Computed values

- h-WO3 (space group P6/mmm, #191): r²SCAN (remark: has imaginary modes) most imaginary phonon frequency -308 cm-1, highest phonon frequency 1043 cm-1